Calculated properties

Calculations on the (10-10) Ca1 Mg1 O2 surface (space group R-3m) (3.7 Å film) with PBE yield an electron affinity of 1.17 eV.